Calculated properties

crystal; symmetry; theory; remark; Zn4S2SeTe–Mg4S2SeTe mixing energy (Pm endmembers as reference) [meV/atom]
Mg2Zn2S2SeTe; Pm; HSE06 hybrid DFT; doubtful: it includes the strain energy of another functional's geometry; -4.809